## α-BeO, O vacancy, in its lowest form at each charge
DFT-HSE06 results
remark: not checked against measurements
relaxation volume ΔV_rel of the 0 charge state: -1.9 Å3
strain derivative of the formation energy in charge state 0 under tensile biaxial strain in the (001) plane: 40 meV/%
formation energy change per unit tensile strain under [100] uniaxial stress, defect charge 0: 15 meV/%

## Si, As–O defect pair (As(Si)–O(i)), in its lowest form at each charge
DD-r2SCAN results
V_rel (q = +1, E_F = VBM): 14.0 Å3
charge-state +1 relaxation volume, Fermi level pinned to the conduction band edge: 11.3 Å3
linear strain dependence of the formation energy under in-plane biaxial tension on (001), defect charge +1, Fermi level pinned at the valence band edge: -110 meV/%
minimum ∂E_form/∂ε over orientations, uniaxial tension along [110] with lateral relaxation, charge state +1, Fermi level at E_v: -106 meV/%
maximum strain derivative of the defect formation energy over orientations, uniaxial tension along [110], charge state +1, Fermi level at the VBM: 3 meV/%

## monoclinic GaInO4Zn [P2/m, #10], Pt at an interstitial site, with its cations ordered, in the lowest form on its migration path
DFT-HSE06 results
remark: a rival form or path lies close; not checked against measurements
V_rel (q = +2, E_F = VBM): 25.3 Å3
charge-state +2 relaxation volume, Fermi level pinned to the conduction band edge: 32.7 Å3

## Au, substitutional vanadium impurity complexed with a lattice vacancy, in the lowest form on its migration path
RPBE results
remark: the same calculation in PBEsol missed its lab check
Ω_rel: -10.1 Å3